Crystal; Symmetry; Case; experimental value; Functional; Conduction band minimum below the vacuum level [eV]
stishovite (SiO2); P42/mnm; (110) surface, 15.0 Å film; SiO2 (amorphous): electron affinity 0.9 eV (300 K, approximate); DFT (PBE); 4.16
Zn2Hg3Se2Te3; R3m; (11-20) facet, t_film = 6.7 Å; -; DFT-LDA; 4.17
indium aluminum oxide InAlO3; P63/mmc; (10-10) facet, t_film = 8.5 Å; -; PBE0@PBE; 3.64
tetragonal tin(II) fluoride; -; (001) facet, t_film = 12.4 Å; -; DFT-LDA; 2.52